Simulation summary

## densified amorphous SiO2, one N2 molecule, at one cell's bottleneck, in a ring of 8 Si and 8 O atoms, centred 1.95 Å from the nearest atom of the undisturbed glass, closest contact N to O 2.39 Å
PBE0-D3(BJ) on r²SCAN+rVV10 geometries results
remark: not checked against measurements; the glass is a bond-switching model
barrier to permeation (highest point of the easiest path through the glass, relative to the free gas): 1.33 eV
barrier to diffusion (highest point of the easiest path through the glass, relative to the lowest site): 1.57 eV

## fluorosilicate glass (SiOF) with 7 atomic percent fluorine (model composition Si36F8O68), one NH3 molecule, at the limiting aperture of a single model cell, centered 2.37 Å from the closest atom of the undeformed glass, with a nearest contact of 1.89 Å from diffusant H to network F
PBE0-D3(BJ) on r²SCAN+rVV10 geometries results
remark: not checked against measurements; the glass is a bond-switching model
barrier to permeation (highest point of the easiest path through the glass, relative to the free gas): 0.01 eV
barrier to diffusion (highest point of the easiest path through the glass, relative to the lowest site): 0.65 eV

## SiCO glass without hydrogen (carbon content 9 at.%, represented by Si42C10O64), one H2O molecule, bottleneck geometry for a single cell: centre to nearest atom of the empty glass 2.95 Å, ring composition 14 Si, 2 C and 12 O, shortest guest–glass separation H···O 2.17 Å
PBE0-D3(BJ) on r²SCAN+rVV10 geometries results
remark: not checked against measurements; the glass is a bond-switching model; for the intact gas, which may also react with the glass
barrier to permeation (highest point of the easiest path through the glass, relative to the free gas): -0.26 eV
barrier to diffusion (highest point of the easiest path through the glass, relative to the lowest site): 0.31 eV

## amorphous SiCN:H with a hydrogen content of 39 at.% (simulation cell Si36N22C28H54), one Kr atom, at the limiting aperture of a single model cell, centered 1.34 Å from the closest atom of the undeformed glass, with a nearest contact of 2.40 Å from diffusant Kr to network H
PBE0-D3(BJ) on r²SCAN+rVV10 geometries results
remark: not checked against measurements; the glass is a bond-switching model
barrier to permeation (highest point of the easiest path through the glass, relative to the free gas): 2.14 eV
barrier to diffusion (highest point of the easiest path through the glass, relative to the lowest site): 2.48 eV

## borophosphosilicate glass with three B and two P to 14 Si (modelled as Si28B6P4O75), one CO molecule, at one cell's bottleneck, in a ring of 5 Si, 1 B, 1 P and 7 O atoms, centred 2.26 Å from the nearest atom of the undisturbed glass, closest contact C to B 2.58 Å
r²SCAN+rVV10 results
remark: not checked against measurements; the glass is a bond-switching model
barrier to permeation (highest point of the easiest path through the glass, relative to the free gas): 0.61 eV
barrier to diffusion (highest point of the easiest path through the glass, relative to the lowest site): 0.89 eV
zero-point correction to the barrier to permeation: 0.05 eV

## hydrogenated silicon nitride glass (SiN:H, H atomic fraction 20%) represented by Si44N62H26, one NO molecule, at the limiting aperture of a single model cell, centered 1.28 Å from the closest atom of the undeformed glass, with a nearest contact of 2.04 Å from diffusant O to network H
r²SCAN on r²SCAN+rVV10 geometries results
remark: not checked against measurements; the glass is a bond-switching model; the search can miss sites where the gas takes an electron or reacts; for the intact gas, which may also react with the glass; the gas reacts beyond the saddle
barrier to permeation (highest point of the easiest path through the glass, relative to the free gas): 2.88 eV
barrier to diffusion (highest point of the easiest path through the glass, relative to the lowest site): 3.10 eV

## amorphous Al2O3, one Kr atom, at one cell's bottleneck, in a ring of 5 Al and 5 O atoms, centred 1.22 Å from the nearest atom of the undisturbed glass, closest contact Kr to O 2.44 Å
rev-vdW-DF2 on r²SCAN+rVV10 geometries results
remark: not checked against measurements; a learned potential made the glass; bonds of the glass change
barrier to permeation (highest point of the easiest path through the glass, relative to the free gas): 5.53 eV
barrier to diffusion (highest point of the easiest path through the glass, relative to the lowest site): 3.35 eV

## hydrogenated amorphous silicon-carbon alloy (a-SiC:H) with 42 at.% H (model composition Si40C44H60), one NH3 molecule
r²SCAN+rVV10 results
remark: not checked against measurements; the glass is a bond-switching model; in some cells a lower path may be missing
barrier to permeation (highest point of the easiest path through the glass, relative to the free gas, median over 5 cells): 1.23 eV
barrier to permeation with zero-point energy (highest point of the easiest path through the glass, relative to the free gas, median over 5 cells): 1.38 eV
barrier to diffusion (highest point of the easiest path through the glass, relative to the lowest site, median over 5 cells): 1.74 eV
barrier to diffusion with zero-point energy (highest point of the easiest path through the glass, relative to the lowest site, median over 5 cells): 1.85 eV

## organosilicate glass (SiCOH) with one methyl group to three Si (modelled as Si30C10O55H30), one He atom, at one cell's bottleneck, in a ring of 13 Si and 13 O atoms, centred 1.6 Å from the nearest atom of the undisturbed glass, closest contact He to H 2.15 Å
PBE0-D3(BJ) on r²SCAN+rVV10 geometries results
remark: not checked against measurements; the glass is a bond-switching model
barrier to permeation (highest point of the easiest path through the glass, relative to the free gas): 0.15 eV
barrier to diffusion (highest point of the easiest path through the glass, relative to the lowest site): 0.19 eV

## HfO2 (amorphous), one N2 molecule, bottleneck geometry for a single cell: centre to nearest atom of the empty glass 1.69 Å, ring composition 5 Hf and 5 O, shortest guest–glass separation N···O 2.11 Å
r²SCAN on r²SCAN+rVV10 geometries results
remark: not checked against measurements; a learned potential made the glass; bonds of the glass change; for the intact gas, which may also react with the glass; a lower path may be missing
barrier to permeation (highest point of the easiest path through the glass, relative to the free gas): 5.16 eV
barrier to diffusion (highest point of the easiest path through the glass, relative to the lowest site): 2.91 eV

## AlN (amorphous), one Ne atom, bottleneck geometry for a single cell: centre to nearest atom of the empty glass 1.32 Å, ring composition 5 Al and 5 N, shortest guest–glass separation Ne···N 2.22 Å
rev-vdW-DF2 on r²SCAN+rVV10 geometries results
remark: not checked against measurements; a learned potential made the glass; bonds of the glass change
barrier to permeation (highest point of the easiest path through the glass, relative to the free gas): 3.84 eV
barrier to diffusion (highest point of the easiest path through the glass, relative to the lowest site): 2.63 eV

## Si4O5N2 (amorphous), one H2O molecule, bottleneck geometry for a single cell: centre to nearest atom of the empty glass 1.91 Å, ring composition 6 Si, 1 N and 5 O, shortest guest–glass separation H···O 1.88 Å
rev-vdW-DF2 on r²SCAN+rVV10 geometries results
remark: not checked against measurements; a learned potential made the glass; for the intact gas, which may also react with the glass
barrier to permeation (highest point of the easiest path through the glass, relative to the free gas): 0.76 eV
barrier to diffusion (highest point of the easiest path through the glass, relative to the lowest site): 1.34 eV

## phosphosilicate glass with one P to eight Si (modelled as Si32P4O74), one Ne atom, at one cell's bottleneck, in a ring of 9 Si, 1 P and 10 O atoms, centred 2.15 Å from the nearest atom of the undisturbed glass, closest contact Ne to O 2.46 Å
PBE0-D3(BJ) on r²SCAN+rVV10 geometries results
remark: not checked against measurements; the glass is a bond-switching model
barrier to permeation (highest point of the easiest path through the glass, relative to the free gas): 0.38 eV
barrier to diffusion (highest point of the easiest path through the glass, relative to the lowest site): 0.45 eV

## hydrogenated amorphous carbon (a-C:H) with 36% H (modelled as C96H54), one CH4 molecule, at one cell's bottleneck, in a ring of 17 C atoms, centred 1.57 Å from the nearest atom of the undisturbed glass, closest contact H to H 1.51 Å
r²SCAN on r²SCAN+rVV10 geometries results
remark: not checked against measurements; the glass is a bond-switching model; a lower path may be missing
barrier to permeation (highest point of the easiest path through the glass, relative to the free gas): 3.21 eV
barrier to diffusion (highest point of the easiest path through the glass, relative to the lowest site): 2.89 eV

## hydrogenated amorphous silicon, with 10% H (modelled as H12Si108), one N2 molecule, at one cell's bottleneck, in a ring of 11 Si atoms, centred 1.28 Å from the nearest atom of the undisturbed glass, closest contact N to H 2.22 Å
rev-vdW-DF2 on r²SCAN+rVV10 geometries results
remark: not checked against measurements; a learned potential made the glass; for the intact gas, which may also react with the glass; the gas is partly an ion, which semilocal DFT favours
barrier to permeation (highest point of the easiest path through the glass, relative to the free gas): 2.38 eV
barrier to diffusion (highest point of the easiest path through the glass, relative to the lowest site): 2.02 eV

## InGaZnO4 (amorphous), one H2 molecule, at one cell's bottleneck, in a ring of 1 Ga, 1 In, 2 Zn and 4 O atoms, centred 2 Å from the nearest atom of the undisturbed glass, closest contact H to Zn 1.97 Å
r²SCAN on r²SCAN+rVV10 geometries results
remark: not checked against measurements; a learned potential made the glass; bonds of the glass change; for the intact gas, which may also react with the glass
barrier to permeation (highest point of the easiest path through the glass, relative to the free gas): 1.72 eV
barrier to diffusion (highest point of the easiest path through the glass, relative to the lowest site): 1.35 eV

## amorphous GeS2, one H2 molecule, at one cell's bottleneck, in a ring of 9 Ge and 8 S atoms, centred 2.37 Å from the nearest atom of the undisturbed glass, closest contact H to S 2.49 Å
PBE0-D3(BJ) on r²SCAN+rVV10 geometries results
remark: not checked against measurements; a learned potential made the glass; the top is approximate, as no saddle converged
barrier to permeation (highest point of the easiest path through the glass, relative to the free gas): 0.23 eV
barrier to diffusion (highest point of the easiest path through the glass, relative to the lowest site): 0.36 eV

## organosilicate glass (SiCOH) with CH3/Si = 2/3 (Si27C18O45H54 model), one NO molecule, at the limiting aperture of a single model cell, centered 1.87 Å from the closest atom of the undeformed glass, with a nearest contact of 2.32 Å from diffusant O to network H
r²SCAN+rVV10 results
remark: not checked against measurements; the glass is a bond-switching model; the search can miss sites where the gas takes an electron or reacts
barrier to permeation (highest point of the easiest path through the glass, relative to the free gas): 0.33 eV
barrier to diffusion (highest point of the easiest path through the glass, relative to the lowest site): 0.59 eV
zero-point correction to the barrier to permeation: 0.04 eV

## hydrogenated amorphous silicon carbonitride (SiCN:H) with 21% H (modelled as Si46N32C26H28), one H2O molecule, at one cell's bottleneck, in a ring of 11 Si, 5 C and 6 N atoms, centred 1.71 Å from the nearest atom of the undisturbed glass, closest contact H to H 1.60 Å
rev-vdW-DF2 on r²SCAN+rVV10 geometries results
remark: not checked against measurements; the glass is a bond-switching model; for the intact gas, which may also react with the glass
barrier to permeation (highest point of the easiest path through the glass, relative to the free gas): 0.08 eV
barrier to diffusion (highest point of the easiest path through the glass, relative to the lowest site): 1.09 eV

## sp²-bonded a-BN, one Ne atom, bottleneck geometry for a single cell: centre to nearest atom of the empty glass 2.01 Å, ring composition 7 B and 7 N, shortest guest–glass separation Ne···N 2.27 Å
r²SCAN on r²SCAN+rVV10 geometries results
remark: not checked against measurements; the glass is a bond-switching model
barrier to permeation (highest point of the easiest path through the glass, relative to the free gas): 2.07 eV
barrier to diffusion (highest point of the easiest path through the glass, relative to the lowest site): 2.14 eV

## amorphous SiBCN with 8 at.% H (Si28B24N54C8H10 model), one H2 molecule, at one cell's bottleneck, in a ring of 3 Si, 4 B, 1 C and 6 N atoms, centred 1.54 Å from the nearest atom of the undisturbed glass, closest contact H to H 1.79 Å
rev-vdW-DF2 on r²SCAN+rVV10 geometries results
remark: not checked against measurements; the glass is a bond-switching model; for the intact gas, which may also react with the glass
barrier to permeation (highest point of the easiest path through the glass, relative to the free gas): 0.68 eV
barrier to diffusion (highest point of the easiest path through the glass, relative to the lowest site): 0.87 eV

## amorphous SiOCN with 11 at.% H (Si40O40N18C10H14 model), one N2 molecule, at one cell's bottleneck, in a ring of 9 Si, 2 C, 4 N and 3 O atoms, centred 1.93 Å from the nearest atom of the undisturbed glass, closest contact N to H 2.42 Å
r²SCAN on r²SCAN+rVV10 geometries results
remark: not checked against measurements; the glass is a bond-switching model; for the intact gas, which may also react with the glass
barrier to permeation (highest point of the easiest path through the glass, relative to the free gas): 1.35 eV
barrier to diffusion (highest point of the easiest path through the glass, relative to the lowest site): 1.46 eV

## amorphous carbon-doped silicon oxide (SiCOH) with a methyl/Si molar ratio of unity (represented by Si22C22O33H66), one Ar atom, at the limiting aperture of a single model cell, centered 1.87 Å from the closest atom of the undeformed glass, with a nearest contact of 2.63 Å from diffusant Ar to network H
PBE0-D3(BJ) on r²SCAN+rVV10 geometries results
remark: not checked against measurements; the glass is a bond-switching model
barrier to permeation (highest point of the easiest path through the glass, relative to the free gas): 0.18 eV
barrier to diffusion (highest point of the easiest path through the glass, relative to the lowest site): 0.33 eV

## TiO2 (amorphous), one H2 molecule, bottleneck geometry for a single cell: centre to nearest atom of the empty glass 1.83 Å, ring composition 4 Ti and 4 O, shortest guest–glass separation H···O 1.91 Å
rev-vdW-DF2 on r²SCAN+rVV10 geometries results
remark: not checked against measurements; a learned potential made the glass; for the intact gas, which may also react with the glass
barrier to permeation (highest point of the easiest path through the glass, relative to the free gas): 1.46 eV
barrier to diffusion (highest point of the easiest path through the glass, relative to the lowest site): 1.28 eV

## amorphous SiO2 containing one OH for every six silicon atoms (simulated as Si36O75H6), one CO molecule
r²SCAN+rVV10 results
remark: not checked against measurements; the glass is a bond-switching model; in some cells one of the path's saddles is unconfirmed, so the barrier may be too low, or what the saddle joins is unconfirmed, or the top is approximate, as no saddle converged
barrier to permeation (highest point of the easiest path through the glass, relative to the free gas, median over 5 cells): 0.59 eV
barrier to permeation with zero-point energy (highest point of the easiest path through the glass, relative to the free gas, median over 5 cells): 0.63 eV
barrier to diffusion (highest point of the easiest path through the glass, relative to the lowest site, median over 5 cells): 0.93 eV
barrier to diffusion with zero-point energy (highest point of the easiest path through the glass, relative to the lowest site, median over 5 cells): 0.93 eV